Relaxed structures from a DFT study of a free-standing 0.44 nm diameter [10-10] nanowire of Pt2Al3 (P-3m1); 7 atoms per repeat

They can include metastable forms, forms that only their symmetry keeps from distorting, and reference structures, such as a clean host or a free molecule. Many lattices were held, and may come from another functional.

A wire (4 Al and 3 Pt atoms), relaxed in PBEsol:
7
Lattice="7.2889 0 0 0 14.5 0 0 -7.25 12.5574" pbc="T F F"
Pt 2.345 2.293 5.03
Al 2.922 4.58 5.386
Al 0.173 3.018 5.69
Pt 4.964 3.26 5.973
Pt 1.266 4.674 7.216
Al 2.883 2.823 7.296
Al 6.132 4.726 7.361

A wire (4 Al and 3 Pt atoms), relaxed in r2SCAN:
7
Lattice="7.2889 0 0 0 14.5 0 0 -7.25 12.5574" pbc="T F F"
Pt 2.288 2.229 5.04
Al 2.885 4.516 5.35
Al 0.172 3.018 5.741
Pt 4.978 3.306 5.998
Pt 1.291 4.688 7.22
Al 2.883 2.811 7.274
Al 6.155 4.808 7.329
